tetragonal C1 La1 Si2 Ti2 [P4/mmm, No. 123], fixed LaV2Si2C cell
functional: DFT-HSE06
computed band gap: 0.0 eV

tetragonal Al1 Mg4 Zn1 [I422, No. 97]
functional: SCAN
computed band gap: 0.0 eV

Ag5Pd [R32]
functional: DFT-PBEsol
computed band gap: 0.0 eV

hexagonal ordered RbCd0.5Zn0.5Sb [P-6m2, No. 187]
functional: PBEsol0
computed band gap: 1.3 eV